According to transition-state theory on r²SCAN+rVV10, the reaction Mo(CO)5* + H2 → Mo(CO)5(H2) (which leaves the surface) on Mo(CO)5* on a-TiO2 (4.1 OH/nm², formed via Mo(CO)6 → Mo(CO)5* + CO) (1.46 nm² cell, gas at 10 Pa) (remark: not checked against measurements; one patch of a glass that a learned potential made) has a log₁₀ of the net reaction rate per surface site (s⁻¹) at 150 °C, side reactions ignored of -4.8, a log₁₀ of the net reaction rate per surface site (s⁻¹) at 250 °C, side reactions ignored of -3.2, a log₁₀ of the net reaction rate per surface site (s⁻¹) at 350 °C, side reactions ignored of -2.0 and a log₁₀ of the net reaction rate per surface site (s⁻¹) at 450 °C, side reactions ignored of -1.2.

At the scalar-relativistic LDA level, a neutral Ni atom interacting with a neutral Se atom in vacuum (lowest electronic state found, classical scattering by the repulsive part of the potential, by centre-of-mass energy) (remark: not checked against measurements) shows a diffusion cross section at 100 eV of 3.53 Å², a diffusion cross section at 300 eV of 2.29 Å², a diffusion cross section at 1000 eV of 1.27 Å² and a diffusion cross section at 3000 eV of 0.644 Å².

At the r²SCAN level, fcc Al(111) with 0.25 ML of Al adatoms on random lattice sites (mean of 2 samples, 111 Å² surface cell) (remark: not checked against measurements) shows a share of surface-reflected electrons that conserve k∥ of 0.43 and an interband reflection probability of electrons of 0.08.

According to LAK on r²SCAN geometries, an O atom (bonded to 1 Ga and 3 Zn; 2.85 Å from the defect) at an O vacancy (charge +2; the missing O was bonded to 3 In and 1 Ga; nearest metals In at 2.2 Å, Ga at 2.4 Å, In at 2.4 Å, In at 2.6 Å and Ga at 3.4 Å) in amorphous InGaZnO4 (remark: such values missed their lab check; a learned potential made the glass) has a ¹⁷O quadrupole coupling constant (C_Q) of -4.24 MHz.

At the ωB97M-V/SMD//B3LYP-D4 with no outer waters level, the aqueous [TaCl(OH)4(H2O)] complex (octahedral, singlet) shows an IAO net charge q(Ta) of 1.91 e, a chlorine ligand partial charge from intrinsic atomic orbital analysis of -0.60 e, a mean partial charge per coordinated hydroxide in the intrinsic atomic orbital basis of -0.38 e, a total IAO partial charge of the H₂O ligand of 0.19 e and a maximum hydrogen IAO charge of 0.443 e.

At the transition-state theory on ωB97M-V//r²SCAN+rVV10 level, HfCl4 adsorbed on a full inhibitor layer of benzotriazole (bound by benzotriazole + OH* → C6H4N3* + H2O; 2.1 per nm²) on amorphous SiO2 with 4.1 OH per nm² (1.45 nm² cell, gas at 10 Pa) (remark: not checked against measurements; one patch of a glass that a learned potential made; the slab has a lower form; with estimated vibrations) shows a log10 of the equilibrium site occupancy (fraction of sites) by the intact molecule at 250 °C, neglecting reactions of -1.4.

According to optB88-vdW//rev-vdW-DF2, the tungsten (110) surface with adsorbed (CH3)3CN (1.14 nm² cell) (remark: not checked against measurements) has a ΔEf per adsorbate at θ = 0.9 nm⁻² (ref. CH4(g), NH3(g), H2(g)) of 0.48 eV, a ΔEf per adsorbate at θ = 1.8 nm⁻² (ref. CH4(g), NH3(g), H2(g)) of 0.47 eV, a ΔEf per adsorbate at θ = 2.6 nm⁻² (ref. CH4(g), NH3(g), H2(g)) of 0.52 eV and a ΔEf per adsorbate at θ = 3.5 nm⁻² (ref. CH4(g), NH3(g), H2(g)) of 0.59 eV.

According to r²SCAN-D4/SMD//B3LYP-D4, Si–O bond cleavage in SiF3-OAs(OH)2 (a cluster model of As-doped oxide) by HF2⁻ in aqueous solution (3 further explicit waters, etchant at 1 mol/L, associative path) (remark: this method missed its lab check) has a ΔG‡(25 °C, largest rise from reactants or any earlier minimum) of 23.3 kJ/mol and a log10 of the pseudo-first-order Eyring rate constant per bond in s⁻¹ at 25 °C and 1 mol/L etchant of 8.7.

According to optB88-vdW//rev-vdW-DF2, the reaction 2 RuSi(s) + RuO4(g) → 2 SiO2(s) + 3 Ru(s) (remark: this method missed its lab check, putting depositions too far uphill) has a ZPE-uncorrected reaction energy (electronic energies only) of -12.42 eV, a reaction Gibbs energy at 200 °C with all gaseous species at partial pressures of 1 bar of -11.20 eV, a reaction Gibbs energy at 300 °C with all gaseous species at partial pressures of 1 bar of -10.97 eV and a reaction Gibbs energy at 400 °C with all gaseous species at partial pressures of 1 bar of -10.75 eV.

According to PBE0-D3(BJ), the gas-phase reaction BHCl2 → BCl2 + H has a reactant B-H distance to the leaving group of 1.186 angstrom, a total Mayer-Wiberg bond order to the leaving ligand of 0.95, an inverse compliance constant of the breaking bond of 395 N/m, a q_Bader(leaving ligand) in the reactant of -0.60 e and an electronic dissociation energy to unrelaxed fragments of 442 kJ/mol.

At the r²SCAN level, an O atom (bonded to 3 Ga; 2.42 Å from the defect) (the lower in shift of 2 such) at an O vacancy holding one H (charge -1; as H on metal; the missing O was bonded to 3 Ga; nearest metals Ga at 1.3 Å, Ga at 1.8 Å, Ga at 2.5 Å, Ga at 3.0 Å and Ga at 3.1 Å) in amorphous Ga2O3 (remark: not checked against measurements; a learned potential made the glass; metals trap two of the electrons, and in HSE06 such forms are almost never as stable as charge +1; without the cell's charged background, about 0.2 eV higher per unit of positive charge; with the core hole its sign may differ) shows an initial-state O 1s core-level shift (CLS) from the mean O binding energy in the defect-free film of -0.04 eV and an initial-state ΔBE(O 1s) vs. the same atom without the defect of -0.03 eV.

According to ωB97M-V/SMD//B3LYP-D4, the aqueous cleavage of the Ge-Ge bond of Ge(GeH3)(SiH3)(OH)-GeH3 (a cluster model of SiGe) by F⁻ (3 further explicit waters, etchant at 1 mol/L, direct path with no adduct) (remark: this method missed its lab check) has a Gibbs free energy of association of the separated reactants into the reactant complex at 25 °C of 27.2 kJ/mol, an intermediate free energy referenced to the free reactants (bond broken, entering group bonded to the centre, 25 °C) of 111.2 kJ/mol, a ΔG‡(TS2, H transfer) measured from the separated reactants at 25 °C of 132.2 kJ/mol and a ΔG(separated reactants → product complex) at 25 °C of 46.5 kJ/mol.

At the transition-state theory on CCSD(T)//PBE0-D3(BJ) with Lindemann falloff level, the gas-phase reaction SiH3N(C(CH3)(NCH(CH3)2))(CH(CH3)2) → SiHN(C(CH3)(NCH(CH3)2))(CH(CH3)2) + H2 (remark: the same calculation in ωB97M-V missed its lab check on main-group rates) shows a lg(k/s⁻¹) at 300 °C in 100 Pa of N2 of -8.2.

At the r²SCAN+rVV10 level, the reaction O-H* + MoCl5 → O-MoCl4* + HCl at a full inhibitor layer of 1,2,4-triazole (bound by triazole + OH* → C2H2N3* + H2O; 2.7 per nm²) on amorphous Al2O3 with 7.2 OH per nm² (1.11 nm² cell) (remark: one patch of a glass that a learned potential made; the slab has a lower form) shows a Bader partial charge on the reacting O atom in the transition-state structure of -1.22 e, a Bader partial charge on the reacting H atom in the transition-state structure of 0.51 e, a Bader partial charge on the reacting Mo atom in the transition-state structure of 2.20 e and a Bader partial charge on the reacting Cl atom in the transition-state structure of -0.52 e.

According to HSE06, interstitial oxygen in an a-HfO2 stack contacted on both sides by TiN(001) electrodes (6.3 Å from the electrode's outer plane at interface 1, in the amorphous HfO2, 8.6×10¹³ per cm²) (remark: one site in one model; includes a wider rearrangement of the stack; a lone defect's would differ; only one void was searched; not checked against measurements) has a defect formation energy at the electrode Fermi level, referenced to O2 molecules of -3.78 eV.

At the RPBE//rev-vdW-DF2 level, the surface reaction H2(ads) + O(ads) → OH(ads) + H(ads) on Mo(110) bearing 10.7 preadsorbed O per nm² (1.12 nm² cell) (remark: not checked against measurements; the layer rearranges into a lower form than its reference; the layer has a lower arrangement that the search missed) shows a ΔE of reaction with adsorbates at infinite separation of -0.09 eV.

At the r²SCAN level, an O atom (bonded to 2 In and 1 Zn; 2.95 Å from the defect) at interstitial H (charge -1; as H on metal; nearest metals In at 1.9 Å, In at 2.0 Å, In at 2.2 Å, Zn at 2.9 Å and In at 3.5 Å) in amorphous phase of In-Ga-Zn-O with 5:1:6 cation stoichiometry (remark: not checked against measurements; a learned potential made the glass; usually not the lowest form at this charge; includes a lasting rearrangement of the glass; without the cell's charged background, about 0.2 eV higher per unit of positive charge; with the core hole its sign may differ) shows an initial-state O 1s core-level shift (CLS) from the mean O binding energy in the defect-free film of -0.48 eV and an initial-state ΔBE(O 1s) vs. the same atom without the defect of -0.01 eV.

According to r²SCAN+rVV10, Si0.5Ge0.5(100)-(2×1), with one Cl on each dimer atom, after adsorbing 0.8 O per nm² (1.23 nm² cell) (remark: a rebuilt layer, which a real surface needn't reach; one random arrangement of the alloy) has a number of cleaved back bonds in the supercell of 1.

According to HSE06 on r²SCAN geometries, an ordered alloy with Mg on 1 of 16 Ge sites in Ge (Fd-3m) (neutral Ge15Mg cell of symmetry F-43m, in shear on (111) along [11-2], other stresses relaxed) (remark: on a coarse k-mesh that may miss the band edges) has a band gap at the r2SCAN peak stress (highest occupied to lowest unoccupied level, zero if the solute adds carriers) of 0.00 eV.

According to CCSD(T)//ωB97X-D3(BJ), dissociative electron capture by gaseous ReOF3 to give ReF3 + O⁻ (remark: not checked against measurements) has a thermodynamic threshold energy at 0 K of 4.81 eV.

At the harmonic transition-state theory on optB88-vdW//rev-vdW-DF2 level, the reaction SiH4* → SiH3* + H* on Rh(111) precovered with 1.9 acac per nm² (1.57 nm² cell, acac: acetylacetonate) (remark: the same calculation in rev-vdW-DF2 missed its lab check on clean surfaces' barriers; an adsorbed state may be short-lived; it may split as it lands; the saddle is mainly another motion than the bond's breaking) shows a log10 of the forward rate constant in s⁻¹ at 200 °C of 11.5, a log10 of the forward rate constant in s⁻¹ at 300 °C of 11.6 and a log10 of the forward rate constant in s⁻¹ at 400 °C of 11.7.

According to r²SCAN-D4//PBE0-D3(BJ), the gas-phase reaction SbCl2I → SbCl2 + I has a bond dissociation enthalpy at 298 K of 209.9 kJ/mol.

According to r²SCAN, a Zn atom (neighbours O at 2.02, 2.08, 2.19 and 2.40 Å; H at 1.58 Å; nearest metal Zn at 2.81 Å; 1.58 Å from the defect) at interstitial H (charge -1; as H on metal; nearest metals Zn at 1.6 Å, Ga at 2.2 Å, Zn at 2.7 Å, Ga at 2.9 Å and In at 3.0 Å) in amorphous phase of In-Ga-Zn-O with 1:3:2 cation stoichiometry (remark: not checked against measurements; a learned potential made the glass; usually not the lowest form at this charge; without the cell's charged background, about 0.2 eV higher per unit of positive charge; with the core hole its sign may differ) has an initial-state Zn 1s core-level shift (CLS) from the mean Zn binding energy in the defect-free film of 0.15 eV and an initial-state ΔBE(Zn 1s) vs. the same atom without the defect of -0.09 eV.

At the r²SCAN on HSE06 geometries level, a vacancy on the Si sublattice in sinoite (Si2N2O) (charge -3, spin 1/2, about C1 symmetry, nucleus: N with 2 Si at 1.63 Å, 3.0 Å from the atom with the most spin) shows a quadrupolar coupling constant CQ for nitrogen-14 of -0.97 MHz and a N↑ − N↓ in the atom's Voronoi cell of 0.041 electrons.